Computed values

YSc3C2S2 (P3m1, #156) by PET-OMAD-S (machine-learned potential) => energy of formation -1.37 eV per atom
calcium cadmium iodide (CaCdI4) (C2/m, #12) by PET-OMAD-S+D3(BJ) (machine-learned potential) => energy of formation -1.42 eV per atom
strontium chromate (I41/a, #88) by MS1 (remark: doubtful: it includes the strain energy of another functional's geometry) => energy of formation -2.35 eV per atom [experimental value: SrCrO4 (monoclinic, P21/c): formation enthalpy -1435 kJ/mol]
barium strontium tin oxide (Ba3SrSn2O8) (Amm2, #38) by DFT-HSE06 => energy of formation -2.45 eV per atom
alpha-PbO2-type germanium dioxide by LAK (remark: doubtful: it includes the strain energy of another functional's geometry) => energy of formation -1.88 eV per atom [experimental value: GeO2 (phase not stated): formation enthalpy -580 kJ/mol (298 K)]
SrAu2Ga intermetallic (P63/mmc, #194) by MS-PBEl (remark: doubtful: it includes the strain energy of another functional's geometry) => energy of formation -0.63 eV per atom
Ti2Ni3 intermetallic (Cmcm, #63) by DFT (LDA) (remark: doubtful: it includes the strain energy of another functional's geometry) => energy of formation -0.45 eV per atom
iridium gold silicide (Ir2AuSi2) (I4/mmm, #139) by r2SCAN+SOC (remark: doubtful: it includes the strain energy of another functional's geometry) => energy of formation -0.49 eV per atom
Cd2SPo (I-42d) by PET-MAD-S 1.6 (machine-learned potential) => energy of formation -0.56 eV per atom
cobalt nickel sulfide (Co3NiS8) (C2/m, #12) by rVV10 => energy of formation -0.44 eV per atom
zirconium vanadium molybdenum germanide (ZrVMoGe2) (Pmc21, #26) by DFT-r2SCAN => energy of formation -0.39 eV per atom
zirconia (C2/m, #12) by DFT-PBEsol => energy of formation -3.40 eV per atom [experimental value: ZrO2 (phase not stated): formation enthalpy -1097 kJ/mol, or -3.79 eV/atom (298 K)]
Ga2Mg3Bi3 intermetallic (Fmmm, #69) by DFT-HSE06 (remark: doubtful: it includes the strain energy of another functional's geometry) => energy of formation -0.03 eV per atom
Co4Pd (P-3m1) by DFT-r2SCAN => energy of formation 0.05 eV per atom
Mn5Fe3Co4Sn2Si2 (I-42m, #121) by DFT-HSE06 (remark: doubtful: the cell isn't fully relaxed) => energy of formation -0.06 eV per atom
Ca3Ag2Ga intermetallic (P4/mmm, #123) by DFT-HSE06 => energy of formation -0.32 eV per atom
hafnium manganese vanadium nitride (Hf6MnVN2) (Amm2, #38) by SevenNet-0 (machine-learned potential) => energy of formation -0.75 eV per atom
AuCu4 intermetallic (I4/mmm, #139) by DFT (LDA) (remark: doubtful: it includes the strain energy of another functional's geometry) => energy of formation 0.02 eV per atom
Al6P5As (C2, #5) by rVV10 (remark: doubtful: it includes the strain energy of another functional's geometry) => energy of formation -0.64 eV per atom
Hf6CN5 (Cmmm, #65) by DFT-HSE06 (remark: doubtful: it includes the strain energy of another functional's geometry) => energy of formation -1.69 eV per atom
IrRh3 intermetallic (Pmmm, #47) by SOGGA (remark: doubtful: it includes the strain energy of another functional's geometry) => energy of formation -0.01 eV per atom
gallium aluminum phosphide (Ga2AlP3) (C222, #21) by r2SCAN+rVV10 (remark: doubtful: it includes the strain energy of another functional's geometry) => energy of formation -0.58 eV per atom
Cd2Hg8S5Se5 (Cm, #8) by DFT-PBEsol => energy of formation -0.27 eV per atom
SrMgPd2Ga intermetallic (I-4m2, #119) by DFT-r2SCAN => energy of formation -0.66 eV per atom